Formula	Space group	System	Method	Result
Ba3Bi4O12	Im-3	Bi(i)^0 defect, 38-atom simulation cell	optPBE-vdW	density of electronic states g(E) within roughly 0.4 eV on either side of the Fermi level 0.085 states/eV per atom
ordered Cd0.8Zn0.2Se(11-20) surface	R3m	slab thickness = 4.2 Å	PET-OMat-S (machine-learned potential)	γ_surf 0.20 J/m2
CaRuGa2	R-3m	Va(Ru)^0 defect, 32-atom simulation cell	r2SCAN meta-GGA	average outward breathing displacement of the defect's nearest neighbours -0.042 Å; maximum host-atom displacement 0.075 Å
Sc2NiAl4Si2	I4/mmm	(001) surface, 9.3 Å film	r2SCAN meta-GGA	E_vac − EF 3.17 eV